DFT results

TbY$_4$N$_5$ (space group I4/mmm, No. 139) was studied in r2SCAN shifted to the HSE06 gap (remark: 4f levels left out), where its calculated absorption onset relative to the band gap equals 0.36 eV, its direct-transition absorption onset at α = 10 × 10⁴ cm⁻¹ equals 1.54 eV, its direct absorption coefficient at 589 nm equals 19 per μm and its ideal solar cell efficiency for a 0.5 μm thick absorber with direct absorption only equals 24.1 %.
Within DFT (r2SCAN), MgWPt$_6$ (space group Fm$\bar{3}$m, No. 225) is found to have an abs. cross section per particle volume (small sphere in water, 400–700 nm) of 9.0 μm²/μm³ and an abs. cross section per particle volume (small sphere in water, 700–1350 nm) of 3.6 μm²/μm³.
Within DFT (r2SCAN), Sr$_2$CuN$_2$ (space group I4/mmm, No. 139) is found to have a volume of 18.3 Å^3/atom.
Within DFT (r2SCAN), ScTa$_4$Mn$_5$ (space group P4/mmm, No. 123) is found to have a plasma energy ħω_p of 3.61 eV, a square root of the mean-square Fermi velocity of 3.68 ×10⁵ m/s, a λ × ρ$_0$ of 15.8 ×10⁻¹⁶ Ω m², a minimum plasma frequency of 1.81 eV, a largest principal plasma frequency of 4.23 eV and an electrical resistivity times electron mean free path (ρ·λ) for transport along the best axis of 11.6 ×10⁻¹⁶ Ω m².
Within DFT (r2SCAN), Nb$_3$AuGa$_2$ (space group Cmmm, No. 65) is found to have a volume of 16.7 Å^3/atom.
Within r2SCAN+U, KLiNpBr$_5$ (space group C2/c, No. 15) is found to have a volume of 35.8 Å^3/atom.
La$_2$Ni$_3$RhAs$_4$ (space group P$\bar{4}$m2, No. 115) was studied in DFT (r2SCAN), where its zz component of the La electric-field-gradient tensor in its principal axis system equals 1.34 ×10²¹ V/m², its La quadrupolar asymmetry parameter η$_Q$ equals 0.29, its magnitude of C$_Q$(La) equals 6.68 MHz, its highest NQR transition frequency for La equals 1.42 MHz, its zz component of the Rh electric-field-gradient tensor in its principal axis system equals -4.64 ×10²¹ V/m² and its Rh quadrupolar asymmetry parameter η$_Q$ equals 0.00.
CaInAlF6 (space group P312) was studied in DFT (r2SCAN), where its volume equals 16.9 Å^3/atom.
ScNiAs2 (space group P4/nmm) was studied in DFT (r2SCAN), where its Re(ε) at 633 nm equals -5.9 and its Im(ε) at 633 nm equals 17.
Within DFT (r2SCAN), Ni$_2$PdSi$_2$ (space group C2/m, No. 12) is found to have an average interband ε₂ between 800 and 2500 nm of 35.
Within r2SCAN+rVV10, C17H10Br2O4S (space group P-1) is found to have a hole mass m$_h$ at 18 degrees from [1$\bar{1}$$\bar{1}$] of 10 mₑ and a hole mass m$_h$ at 9 degrees from [110] of 32 mₑ.
Mg$_4$ZnIn$_5$ (space group P4/mmm, No. 123) was studied in DFT (r2SCAN), where its 450 nm reflectance equals 85 %, its 550 nm reflectance equals 88 %, its 633 nm reflectance equals 86 % and its 650 nm reflectance equals 86 %.
Ni$_9$ZnSi$_2$ (space group P4/mmm, No. 123) was studied in DFT (r2SCAN), where its bulk elastic modulus equals 222 GPa.
Within DFT (r2SCAN), Bi$_5$O$_7$(NO$_3$) (space group P2$_1$/c, No. 14) is found to have a conduction-band effective mass at 7° from the c axis of 2.2 mₑ, a b-axis electron effective mass of 6.5 mₑ and an effective mass of electrons at an angle of 7° to the normal of the (100) plane of 8.7 mₑ.
Within DFT (r2SCAN), AgMnOTe (space group P4/nmm, No. 129) is found to have a zz component of the O electric-field-gradient tensor in its principal axis system of -5.66 ×10²¹ V/m², an O quadrupolar asymmetry parameter η$_Q$ of 0.00, a magnitude of C$_Q$(O) of 3.50 MHz, a highest NQR transition frequency for O of 1.05 MHz, a zz component of the Te electric-field-gradient tensor in its principal axis system of -24.8 ×10²¹ V/m² and a Te quadrupolar asymmetry parameter η$_Q$ of 0.00.
C$_{26}$H$_{26}$S$_2$ (space group P$\bar{1}$, No. 2) was studied in r2SCAN+rVV10, where its energy offset between the first and second valence bands equals 0.11 eV.